Simulation summary

With rev-vdW-DF2, we obtain for tetragonal TaCuAg2Te4 [#111] (pressurized to 6 GPa) a volume of 26 Å^3/atom.